Computed values

| compound | symmetry | functional | HSE06 conduction-band-edge Rashba constant [eV Å] | proportion of conduction band edge spin polarization along one axis, HSE06 hybrid functional [%] | HSE06 overall share of conduction-band-edge spins along a single axis [%] | valley splitting at the valence band maximum (HSE06) [meV] | direct–fundamental bandgap difference ΔE_g in HSE06 with SOC [eV] |
|---|---|---|---|---|---|---|---|
| AgInAl2Te5 | P1 | HSE06 with spin-orbit coupling | 0.22 | 81 | 81 | 0.000 | 0.01 |